DFT results

crystal & symmetry & theory & avg. mh* [m0] \\
\hline
silver zinc tin sulfide (Ag2ZnSnS4) & I-42m & r2SCAN+rVV10, averaged at 300 K & 0.86 \\